amorphous InGaZnO₄ cooled from the melt at 270 K/ps, Zn atom (bonded to 5 O; 2.51 Å from the defect) at interstitial H (charge +1; as a hydroxyl; nearest metals Zn at 2.4 Å, Zn at 2.5 Å, Zn at 2.6 Å, Ga at 2.6 Å and In at 2.6 Å); r²SCAN (remark: such values missed their lab check; a learned potential made the glass); quadrupole coupling C_Q of ⁶⁷Zn 14.8 MHz; field-gradient asymmetry η 0.87